DFT results

Formula & Case & Functional & Remark & IR band intensity per simulation cell (electric field along the surface normal) [km/mol] \\
\hline
amorphous SiO2 with 4.1 OH per nm² & band of the antisymmetric C-H stretch of CH3 bonded to Si (4 modes per cell) at the reacting site after the step O-H* + SiMe3(NEt2) → O-SiMe2(NEt2)* + CH4, 1.5 nm² cell & r2SCAN+rVV10 & not checked against measurements; one small patch, and a learned potential made the glass; the product may have lower forms & 15 \\
OH-modified Si(111) with one Si–OH bond at every surface Si atom & band of the Si-O stretch of OH bonded to Si (mixed with the motion of the slab's own bonds; the lower in wavenumber of 2 such; 7 modes per cell) at the reacting site before the step O-H* + HfCl4 → O-HfCl3* + HCl, in-plane cell area of 1.2 nm² & PBEsol & not checked against measurements; an idealized termination & 0.5 \\